First-principles data

amorphous Si40C44H60 (SiC:H, [H] = 42 at.%), reaction Si-C + H2S → Si-SH + H-C of one molecule with one Si-C bond, single 1.9 Å bond chosen for low E_TS, 4 C around the attacked Si and 4 Si around the leaving C, whose other bonds make 84°, 104° and 136° with this one by transition-state theory on r²SCAN+rVV10 (remark: not checked against measurements; the glass is a bond-switching model; may be several orders of magnitude too high; rough, as the saddle's unstable mode wasn't resolved; no tunnelling or back reaction) => log10 of the reaction rate constant k in s⁻¹ at 25 °C, starting from the molecular precursor state beside the bond -10.4, common logarithm of the rate per bond in s⁻¹ at sorption equilibrium with 1 bar of gas at 25 °C -20.1
the gas-phase ligand exchange VCl4 + SiH2Cl2 → VHCl3 + SiHCl3 by ωB97M-V//ωB97X-D3(BJ) => Eckart transmission coefficient for the highest-energy transition state at 100 °C 1, Eckart transmission coefficient for the highest-energy transition state at 200 °C 1, Eckart transmission coefficient for the highest-energy transition state at 300 °C 1, Eckart transmission coefficient for the highest-energy transition state at 400 °C 1
an extra Au atom in organosilicate glass (SiCOH) with CH2 as a quarter of its bridges, mean over cells' lowest sites by r²SCAN (remark: not checked against measurements; the glass is a bond-switching model; inside a band) => transition level (+3/+1) above E_v -0.45 eV
Si (elemental silicon) in Fd-3m, #227, ordered alloy with N substituting for 1 of 16 Si atoms, neutral Si15N supercell, space group R3m, (111)[11-2] shear, all other stress components relaxed by GGA-PBEsol (remark: not checked against measurements; the structure may change to another form before the highest stress; the cell distorts with no load, and only one orientation of that was followed; earlier instabilities weren't tested) => engineering shear strain at peak shear stress 29.3 %, Δτ_ideal/τ_ideal(pure host) -41.3 %
initially clean ZrN(100) after adsorption of 2.4 S atoms per nm², reaction H2S(g) → S(surface) + H2(g), 0.84 nm² supercell by r²SCAN+rVV10 (remark: not checked against measurements) => average reaction energy from zero to this coverage -1.72 eV
2H-tungsten disulphide in P63/mmc, #194, Cl–H complex (Cl_S–H_i), 2H polytype, at the measured lattice, charge -1, Cs symmetry, local vibrational mode: the 3rd highest of 5 by RPBE => vibrational frequency in the harmonic approximation 813 1/cm
stack of two α-In2Se3-type In2S3 quintuple layers in the AcBbA BcCaB configuration with their tetrahedrally coordinated sides toward the van der Waals gap, out-of-plane pressure of 4 GPa, stacking labeled bottom to top, anions in uppercase by rev-vdW-DF2 (remark: not checked against measurements; a layer's own planes slip at some shifts, so it may keep its form only by symmetry) => distance from the top atomic plane of the lower layer to the bottom atomic plane of the upper layer 2.525 angstrom, ΔV (top vacuum − bottom vacuum) 23.3 mV, rigid-layer shear mode frequency 25.9 1/cm, layer-breathing mode (LBM) frequency for rigid layers 44.1 1/cm, change in average atomic-site electrostatic potential from the bottom layer to the top layer 25.6 mV
zinc-blende ZnS in F-43m, Co on Zn's site, net spin 3 μB at charge 0 and 2 μB at charge -1 by HISS (remark: such barriers missed their lab check, and real ones can be far lower) => classical barrier for electron capture at charge state 0 (configuration-coordinate diagram) 0.10 eV, Marcus activation energy for electron capture by the defect in charge state 0 0.09 eV
amorphous ternary oxide containing gallium and zinc in a mole ratio of 1 to 2, Zn atom (bonded to 4 O; 2.62 Å from the defect) at an O vacancy holding two H (charge +2; as one H on metal and a hydroxyl; the missing O was bonded to 1 Ga and 3 Zn; nearest metals Ga at 1.7 Å, Zn at 2.1 Å, Zn at 2.3 Å, Zn at 2.9 Å and Ga at 3.4 Å) by LAK on r²SCAN geometries (remark: such values missed their lab check; a learned potential made the glass) => ⁶⁷Zn NMR quadrupolar coupling parameter C_Q 25.6 MHz
pristine Cu(100), surface Cu atom (bonded to 8 Cu, and to O of the adsorbate; level with the adsorbate-free surface's top heavy atom; one of 6 alike) beside reacted H2O2 (split into 2 × OH (on Cu)), 0.99 nm⁻² coverage by PBEsol ΔSCF on r²SCAN+rVV10 geometries (remark: other products may be lower) => Cu 2p3/2 core-level binding energy relative to E_F (calibrated against one experimental peak) 932.37 eV, Cu 2p3/2 binding energy shift relative to the substrate peak -0.44 eV
baddeleyite-type hafnium dioxide, Nb–Si complex (NbHf–SiHf), spin magnetic moments of 1 and 2 μB in charge states 0 and -1, respectively, metastable in charge state 0 by DD-r²SCAN => acceptor ionization energy (0/-1) 4.69 eV, acceptor level (0/-1) below E_c 1.89 eV
dissociation of adsorbed Si3H8 into adsorbed SiH3SiHSiH3 and adsorbed H on the Si-terminated (011) surface of PtSi (b < a < c setting) precovered with 5.1 F per nm², supercell area of 1.58 nm² by optB88-vdW//rev-vdW-DF2 (remark: the same calculation in rev-vdW-DF2 missed its lab check on clean surfaces' barriers; any barrier to entering the layer is left out) => apparent activation barrier, referenced to the gas-phase reactant -0.22 eV